Mg$_{0.5625}$Zn$_{0.4375}$Se/Cd$_{0.75}$Mg$_{0.25}$S$_{0.6875}$Se$_{0.3125}$ interface (substrate: InP(001)) | HSE06 with spin–orbit coupling | band offset CBM(Cd$_{0.75}$Mg$_{0.25}$S$_{0.6875}$Se$_{0.3125}$) − CBM(Zn$_{0.4375}$Mg$_{0.5625}$Se) -0.670 eV | band offset VBM(Zn$_{0.4375}$Mg$_{0.5625}$Se) − VBM(Cd$_{0.75}$Mg$_{0.25}$S$_{0.6875}$Se$_{0.3125}$) 0.0942 eV | computed band gap of Mg0.5625Zn0.4375Se 2.84 eV | computed band gap of Cd$_{0.75}$Mg$_{0.25}$S$_{0.6875}$Se$_{0.3125}$ 2.27 eV
β-Ga$_{1.5}$Al$_{0.5}$O$_3$/β-Ga$_{0.5}$Al$_{1.5}$O$_3$ interface (substrate: β-Al$_{1.25}$Ga$_{0.75}$O$_3$(001)) | a dielectric-dependent hybrid with spin–orbit coupling | band offset CBM(β-Ga0.5Al1.5O3) − CBM(β-Ga1.5Al0.5O3) 1.02 eV | computed band gap of β-Ga1.5Al0.5O3 5.70 eV | computed band gap of β-Ga0.5Al1.5O3 6.97 eV
Zn$_{0.375}$Cd$_{0.625}$S$_{0.0625}$Se$_{0.9375}$/Al$_{0.6875}$Ga$_{0.3125}$As$_{0.5}$Sb$_{0.5}$ interface (substrate: ZnS$_{0.25}$Te$_{0.75}$(110)) | HSE06 with spin–orbit coupling (remark: this method failed a lab check: barrier for electrons) | band offset CBM(Al$_{0.6875}$Ga$_{0.3125}$As$_{0.5}$Sb$_{0.5}$) − CBM(Zn$_{0.375}$Cd$_{0.625}$S$_{0.0625}$Se$_{0.9375}$) 0.983 eV
β-In$_{0.25}$Al$_{0.75}$GaO$_3$/β-Al$_{0.75}$In$_{0.5}$Ga$_{0.75}$O$_3$ interface (substrate: β-Al$_{0.75}$In$_{0.5}$Ga$_{0.75}$O$_3$(010)) | a dielectric-dependent hybrid with spin–orbit coupling | band offset CBM(β-Al0.75In0.5Ga0.75O3) − CBM(β-In0.25Al0.75GaO3) -0.456 eV | computed band gap of β-In0.25Al0.75GaO3 5.41 eV | computed band gap of β-Al$_{0.75}$In$_{0.5}$Ga$_{0.75}$O$_3$ 4.95 eV
Ge/In0.1875Ga0.8125As0.0625P0.9375 on Ge(110) | HSE06 with spin–orbit coupling (remark: this method failed a lab check: barrier for electrons) | band offset CBM(In$_{0.1875}$Ga$_{0.8125}$As$_{0.0625}$P$_{0.9375}$) − CBM(Ge) 0.225 eV
AlAs0.25P0.75/AlAs0.75P0.25 on AlAs0.625P0.375(001) | HSE06 with spin–orbit coupling | band offset CBM(AlAs$_{0.75}$P$_{0.25}$) − CBM(AlAs$_{0.25}$P$_{0.75}$) 0.205 eV | band offset VBM(AlAs$_{0.25}$P$_{0.75}$) − VBM(AlAs$_{0.75}$P$_{0.25}$) -0.222 eV | computed band gap of AlAs$_{0.25}$P$_{0.75}$ 1.98 eV | computed band gap of AlAs$_{0.75}$P$_{0.25}$ 1.96 eV
InAs/AlAs interface (substrate: In$_{0.9625}$Ga$_{0.0375}$P(001)) | HSE06 with spin–orbit coupling | band offset CBM(AlAs) − CBM(InAs) 0.791 eV | band offset VBM(InAs) − VBM(AlAs) 0.557 eV | computed band gap of InAs 0.317 eV | computed band gap of AlAs 1.67 eV
CdSe/CdS interface (substrate: CdS$_{0.125}$Se$_{0.875}$(001)) | HSE06 with spin–orbit coupling | band offset CBM(CdS) − CBM(CdSe) 0.149 eV | band offset VBM(CdSe) − VBM(CdS) 0.386 eV | computed band gap of CdSe 1.38 eV | computed band gap of CdS 1.92 eV